DFT results

Crystal; Symmetry; Case; Theory; Remark; Result
Sc4GaAlN2; P-6m2; (11-20) surface, 4.8 Å film; HISS; -; average DOS within approximately ±0.2 eV of the Fermi level 0.315 states/eV per atom
Cu3Al; Immm; -; HSEsol; -; average DOS within approximately ±0.4 eV of the Fermi level 0.213 states/eV per atom
MnCoPtAl (110); F-43m; 6.3 Å thick film; LDA (VWN); -; net magnetization 1.17 μB per atom
Zr2Cu2Si2AsP; P4mm; neutral vacancy on the As sublattice, periodic cell with 32 atoms; DFT (r2SCAN); -; average DOS within approximately ±0.4 eV of the Fermi level 0.222 states/eV per atom
MgCu2O3; Pmmn; Ta on the Mg site, site fraction 1/8; N12; -; average DOS within approximately ±0.4 eV of the Fermi level 0.437 states/eV per atom
β-Mn3Al9Si; -; -; MACE-MPA-0 (machine-learned potential); -; ΔHf -0.31 eV atom⁻¹
CuAl4 (0001); R-3m; 11.1 Å thick film; DFT (LDA); doubtful: it includes the strain energy of another functional's geometry; specific surface energy 0.99 J m-2
NiSn (11-20); P63/mmc; 13.7 Å thick film; DFT (r2SCAN); -; "average distance from each atom to its closest neighbor 2.546 Å; film thickness (nucleus to nucleus) 11.77 Å; closest atom–atom distance 2.521 Å"
SrCaTi2O6; I-42m; neutral Ti vacancy, 40-atom cell, from the pure elements; SCAN; doubtful: it includes the strain energy of another functional's geometry; formation energy E_f 16.48 eV
Fe2Pt3Al; Cmmm; neutral Al-on-Fe antisite (site 1 of 3), 36-atom cell; DFT-PBEsol; -; "average DOS within approximately ±0.4 eV of the Fermi level 0.645 states/eV per atom; spin polarisation near the Fermi level -50.90 %; M_tot per cell 34.86 μ_B; largest on-site spin moment 2.952 μ_B"
YTaO4 (yttrium tantalate); I41md; (110) face, 12.2 Å thick film; vdW-DF-cx; doubtful: it includes the strain energy of another functional's geometry; specific surface energy 1.12 J m-2
NaCl-type ruthenium monohydride (110); -; 8.4 Å thick film; r²SCAN+SOC; -; theoretical band gap Eg 0.00 eV
Nb3W3Mo2 (010); Immm; 9.0 Å thick film; hybrid DFT (HSE06); -; work function φ 4.66 eV
AgCu4Al2; -; (100)-cut slab, approximately 8 Å thick, indexed in the ordered unit cell, with Rh on the outermost Ag sites; HISS; -; average DOS within approximately ±0.2 eV of the Fermi level 0.299 states/eV per atom
hexagonal-diamond germanium; P63/mmc; Mn at a substitutional site, site fraction 1/48; DFT-PBEsol; -; "cell length a 3.982 Å; c lattice constant 6.616 Å; ⟨d⟩ from the doped site to its 4 NNs 2.389 Å; change in cell volume per atom -0.739 %"
Ti2CuAl3; P3m1; neutral Al-on-Ti antisite (next to 3 Al, 3 Cu and 6 Ti), periodic cell with 24 atoms; r²SCAN+rVV10; -; average DOS within approximately ±0.4 eV of the Fermi level 0.655 states/eV per atom
PdAu2Sn4 (010); C2/m; 10.4 Å thick film; vdW-DF3-opt2; doubtful: it includes the strain energy of another functional's geometry; specific surface energy 0.94 J m-2
H2NiSeO5; C2/c; -; rSCAN; -; largest on-site spin moment 1.698 μ_B
Zn2OSe; I-42d; -; DFT-PBEsol; -; theoretical band gap Eg 0.60 eV
MoCu3Se4; P-43m; neutral Se-on-Mo antisite, periodic cell with 32 atoms; vdW-DF-cx; -; average DOS within approximately ±0.4 eV of the Fermi level 0.631 states/eV per atom
Sr2CaWN4; Pmn21; neutral Sr-on-Ca antisite, 32-atom cell, from the pure elements; hybrid DFT (HSE06); -; formation energy E_f 0.27 eV
Y6RuRh5; Cmmm; -; DFT-PBEsol; -; volume 19.3 Å³/atom
zinc blende cadmium telluride; F-43m; Si on the Te site, x_Si = 12.5%; DFT (r2SCAN); doubtful: the moment doesn't fit the electron count, so bands are partly filled on this k-mesh; "M_tot per cell 1.184 μ_B; largest on-site spin moment 0.217 μ_B"
Ta4W (100); I4/m; 7.3 Å thick film; rVV10; doubtful: it includes the strain energy of another functional's geometry; specific surface energy 3.15 J m-2